Calculated properties

orthorhombic Ga₃Hf (Fmmm, #69) was studied in r2SCAN, where its a equals 5.441 angstrom, its b-axis length equals 5.459 angstrom, its lattice parameter c equals 9.018 angstrom, its crystallographic density Dx equals 9.614 g/cm^3, its average nearest-neighbor distance ⟨dNN⟩ equals 2.720 angstrom and its mean nearest-neighbour (NN) distance of gallium for a coordination number of 12 equals 2.885 angstrom.
Within r²SCAN+D3(BJ), bromine-site sulfur (SBr) in monoclinic ThBrCl (P2₁/m, #11) (on 1 of 8 sublattice sites) is found to have an a of 6.350 angstrom, a b-axis length of 3.709 angstrom, a lattice parameter c of 7.249 angstrom, a ⟨d⟩ from the doped site to its 3 NNs of 2.738 angstrom and a volumetric strain based on volume per atom of 1.613 %.
Zinc-site magnesium (MgZn) (site 1 of 2) in orthorhombic Zn₃Sr (Pmmn, #59) (Mg doping level: 16.7%) was studied in r2SCAN, where its a equals 4.381 angstrom, its b-axis length equals 7.097 angstrom, its lattice parameter c equals 6.107 angstrom, its ⟨d⟩ from the doped site to its 6 NNs equals 2.738 angstrom and its volumetric strain based on volume per atom equals 6.459 %.
Sulfur-site nitrogen (NS) in orthorhombic YAsS (Pnma, #62) (on 1 of 16 sublattice sites) was studied in r2SCAN, where its a equals 17.06 angstrom, its b-axis length equals 3.793 angstrom, its lattice parameter c equals 3.837 angstrom, its ⟨d⟩ from the doped site to its 5 NNs equals 2.525 angstrom and its volumetric strain based on volume per atom equals -0.555 %.